Computed values

Compound	Symmetry	Case	Theory	Remark	Result
Pt2SSe3	-	Al substituting for Pt (next to 6 Se) in a sheet, 1 in 12	PBEsol	-	substitutional energy -0.44 eV
GeSi₂C₃	Cm	boron substitutional on silicon (B_Si) (3-fold site), 1 of 12 replaced	LDA	doubtful: it includes the strain energy of another functional's geometry	substitutional energy 0.98 eV
In₇P₃AsSb₃	Cm	-	vdW-DF2	-	calculated energy gap between occupied and unoccupied states 0.000 eV
Y₆SbTe₃S₂	C2/m	neutral native yttrium interstitial (Yᵢ), 36-atom simulation cell	TASK	-	density of states within about 0.4 eV of the Fermi energy 0.383 states/eV per atom
Sc₃Zr	P4/mmm	(110) surface plane, 6.8 Å slab	HSEsol	-	workfunction 2.96 eV
ZnAlSbTe	R3m	(112̄0) surface plane, 8.7 Å slab	TM	-	valence band maximum below the vacuum level 5.10 eV
Al2O3	Cmc21	(100) surface, 14.6 Å film	r2SCAN	-	valence band maximum below the vacuum level 8.96 eV
PtAg₃	R3̄m	-	HISS	-	density of states within about 0.2 eV of the Fermi energy 0.261 states/eV per atom; mean Fermi speed 12.48 10⁵ m/s